First-principles data

[DFT-HSE06] θ-Al2O3 (space group C2/m), Mg on Al's site next to Si on Al's site, charge +1, spin 1/2, on the Al site with 4 O at a mean 1.77 Å and the Al site with 6 O at a mean 1.93 Å, about C1 symmetry, nucleus: O with 3 Al at 1.77 to 1.88 Å, 2.6 Å from the atom with the most spin (remark: HSE06, which gave the structure, may spread the hole too far): principal ¹⁷O hyperfine value (smallest in size) = -1.33 MHz, principal ¹⁷O hyperfine value (middle in size) = -1.55 MHz, principal ¹⁷O hyperfine value (largest in size) = -37.9 MHz, core-polarization part of the isotropic ¹⁷O hyperfine coupling = 9.83 MHz
[DFT-HSE06] ordered Hf₀.₅Zr₀.₅O₂ (space group Pc), Y(Zr)-C(O), polar orthorhombic phase, Hf and Zr in alternate (001) planes, charge +2, spin 1/2, on the O site with 2 Hf and 2 Zr at a mean 2.19 Å, about C1 symmetry, nucleus: O with 1 C at 1.39 Å, 2 Zr at 2.19 to 2.36 Å and 1 Hf at 2.27 Å, 1.39 Å from the atom with the most spin: principal ¹⁷O hyperfine value (smallest in size) = 2.93 MHz, principal ¹⁷O hyperfine value (middle in size) = 5.20 MHz, principal ¹⁷O hyperfine value (largest in size) = -37.4 MHz, core-polarization part of the isotropic ¹⁷O hyperfine coupling = 9.68 MHz
[DFT-HSE06] HfO2 (space group Pca21), In on Hf's site, charge -2, spin 1/2, about C1 symmetry, nucleus: O with 2 Hf at 2.03 Å and 1 In at 2.15 Å, 2.15 Å from the atom with the most spin (remark: this charge is never the stable one; the electron may be partly the host's own): principal ¹⁷O hyperfine value (smallest in size) = -101 MHz, principal ¹⁷O hyperfine value (middle in size) = -101 MHz, principal ¹⁷O hyperfine value (largest in size) = -127 MHz, core-polarization part of the isotropic ¹⁷O hyperfine coupling = 5.38 MHz
[DFT-HSE06] baddeleyite (ZrO₂), Te(O), charge +1, spin 1/2, on the O site with 3 Zr at a mean 2.09 Å, about C1 symmetry, nucleus: O with 4 Zr at 2.09 to 2.38 Å, 2.87 Å from the atom with the most spin (remark: this charge is never the stable one): principal ¹⁷O hyperfine value (smallest in size) = -6.69 MHz, principal ¹⁷O hyperfine value (middle in size) = -6.79 MHz, principal ¹⁷O hyperfine value (largest in size) = -12.4 MHz, core-polarization part of the isotropic ¹⁷O hyperfine coupling = 1.32 MHz
[DFT-HSE06] cubic Y2O3 (space group Ia-3), interstitial O next to interstitial O, charge +1, spin 1/2, about C1 symmetry, nucleus: O with 1 O at 1.32 Å and 2 Y at 2.30 to 2.32 Å, part of the defect and with the most spin: principal ¹⁷O hyperfine value (smallest in size) = 47.6 MHz, principal ¹⁷O hyperfine value (middle in size) = 49.8 MHz, principal ¹⁷O hyperfine value (largest in size) = -241 MHz, core-polarization part of the isotropic ¹⁷O hyperfine coupling = 80.2 MHz
[DFT-HSE06] wurtzite ZnO (space group P63mc), Ag on Zn's site next to a vacancy of Zn, charge 0, spin 1/2, about Cs symmetry, nucleus: O with 3 Zn at 2.01 Å, with the most spin: principal ¹⁷O hyperfine value (smallest in size) = 72.6 MHz, principal ¹⁷O hyperfine value (middle in size) = 72.6 MHz, principal ¹⁷O hyperfine value (largest in size) = -312 MHz, core-polarization part of the isotropic ¹⁷O hyperfine coupling = 110 MHz
[DFT-HSE06] beta-Ga₂O₃ (space group C2/m), Cd(Ga), charge +1, spin 1, on the Ga site with 6 O at a mean 2.00 Å, about Cs symmetry, nucleus: O with 2 Ga at 1.88 to 2.01 Å and 1 Cd at 2.17 Å, with the most spin, mean of 2 alike: principal ¹⁷O hyperfine value (smallest in size) = 23.6 MHz, principal ¹⁷O hyperfine value (middle in size) = 24.3 MHz, principal ¹⁷O hyperfine value (largest in size) = -96.4 MHz, core-polarization part of the isotropic ¹⁷O hyperfine coupling = 34.4 MHz
[DFT-HSE06] MgO, Na(Mg)-B(Mg), charge -1, spin 1/2, about Cs symmetry, nucleus: O with 5 Mg at 1.95 to 2.05 Å, 2.75 Å from the atom with the most spin, mean of 2 alike: principal ¹⁷O hyperfine value (smallest in size) = -41.3 MHz, principal ¹⁷O hyperfine value (middle in size) = -41.3 MHz, principal ¹⁷O hyperfine value (largest in size) = -55.2 MHz, core-polarization part of the isotropic ¹⁷O hyperfine coupling = 2.87 MHz